Calculated properties

## β-gallia-structured Al₂O₃(100) covered by Mo(110)
r2SCAN+rVV10 results
spacing: 2.40 Å

## Pm3̄m PrHg(110) contact on F4̄3m BAs(110)
r2SCAN+rVV10 with HSE06 band edges results
remark: this method failed a lab check: a barrier's change between two metals on one substrate; 4f levels left out
electron barrier: 1.39 eV
hole barrier: 0.364 eV